Calculated properties

At the PBEsol on HSE06 geometries level, the V_{Sr}–V_{O} center in tetragonal SrTiO3 (charge +1, spin 1/2, on the O site with 4 Sr and 2 Ti at a mean 2.49 Å, about C1 symmetry, nucleus: O with 2 Ti at 1.95 to 1.98 Å and 2 Sr at 2.60 to 2.67 Å, 2.89 Å from the atom with the most spin, mean of 2 alike) (remark: this charge is never the stable one; some of the distortion may be the host's own) shows an isotropic ¹⁷O hyperfine coupling a of -3.57 MHz, an axial ¹⁷O hyperfine coupling b (A∥ = a + 2b) of -6.26 MHz, a quadrupole coupling eQVzz/h of ¹⁷O of -0.92 MHz and a net spin on the atom (in its Voronoi cell) of 0.040 electrons. According to PBE0-D3(BJ), gaseous Ba(guan)2 (guan: N,N'-diisopropyl-2-dimethylamidoguanidinato) has a shortest Ba-N distance (centre to ligand) of 2.608 Å, a longest Ba-N distance (centre to ligand) of 2.665 Å, an intrinsic atomic orbital charge on the central Ba of 1.82 e and a Bader charge on the central Ba of 1.57 e.